With PBEsol, we obtain for the exchange of a solute Zr atom with a neighboring Rh vacancy in cubic elemental rhodium (Rh) (Fm-3m, #225) (2.69 Å hop along (0, 0.5, 0.5) in fractional coordinates) (remark: not checked against measurements) an energy barrier Eb of 0.89 eV.